Compound  Symmetry  Case  Functional  Result
Mo2PtRh  I4/mmm  -  r²SCAN  density of states within about 0.2 eV of the Fermi level 0.675 states/eV per atom; mean Fermi velocity 5.199 10⁵ m/s; Drude plasma energy (mean over directions) 6.845 eV; Drude plasma energy (in the basal plane) 7.202 eV; Drude plasma energy (along c) 6.068 eV; resistivity times mean free path, ρλ (mean over directions) 7.389 10⁻¹⁶ Ω m²
CaCrF₆  R3̄, rhombohedral  -  PBEsol+SOC  density of states within about 0.2 eV of the Fermi level 0.934 states/eV per atom; largest spin moment on one atom 1.885 μB; largest orbital moment on one atom, in size 0.128 μB
Pt₂SiTi₃  P4/mmm, tetragonal  -  HSE06  density of states within about 0.2 eV of the Fermi level 0.570 states/eV per atom; shear modulus (Hill average) 77.68 GPa; Young's modulus (Hill average) 205.4 GPa; elastic constant C11 310.4 GPa; elastic constant C12 122.0 GPa; elastic constant C13 132.6 GPa
La₂MgSr  Pmm2, orthorhombic  on the lattice of CaMgLa2  PBEsol  density of states within about 0.2 eV of the Fermi level 1.139 states/eV per atom; mean Fermi velocity 2.769 10⁵ m/s; Drude plasma energy (mean over directions) 3.241 eV; resistivity times mean free path, ρλ (mean over directions) 17.52 10⁻¹⁶ Ω m²
BaCu₂Ge₂Sc  P3̄m1, trigonal  -  HSE12+SOC  density of states within about 0.2 eV of the Fermi level 0.283 states/eV per atom
Ti2WMoC4  P2/m  -  r²SCAN  density of states within about 0.2 eV of the Fermi level 0.299 states/eV per atom
Ca₂SrZn₂  Cmmm, orthorhombic  -  r²SCAN  density of states within about 0.2 eV of the Fermi level 0.850 states/eV per atom
BaIr₂O₆  P3̄1m, trigonal  -  vdW-DF2  density of states within about 0.2 eV of the Fermi level 0.606 states/eV per atom